compound	space group	functional	remark	formation enthalpy [eV/atom]
monoclinic Co$_2$Ag$_3$Cu$_2$	#12	MACE-MPA-0 (machine-learned potential)	-	0.29
tetragonal La$_2$Ni$_3$MnSi$_4$	#115	MS-B86bl	doubtful: it includes the strain energy of another functional's geometry	-0.69